First-principles data

a-InGaZnO4 functionalized with OH at 6.9 groups/nm², Ga atom (in CH3Ga; bonded to C, and to 3 O of the surface) of the adsorbed product of the step O-H* + O-GaMe2* → (O)2GaMe* + CH4 (earlier: GaMe3 binds at O-H and loses Me as CH4), coverage 0.86 per nm² by HSE06 ΔSCF on r2SCAN+rVV10 geometries (remark: its lab check passed, but had no case like this; one small patch, and a learned potential made the glass; the surface is metastable, as it has a lower form; the product may have lower forms) → core-level Ga 2p3/2 binding-energy shift (relative to the substrate's own line) 0.32 eV